crystal, space group, functional, remark, alloy formation enthalpy from the P3m1 parent compounds Ti2Se3Te and Ti2S3Te [meV/atom]
Ti2Se2STe, P3m1, MACE-MPA-0 (machine-learned potential), doubtful: it includes the strain energy of another functional's geometry, 6.807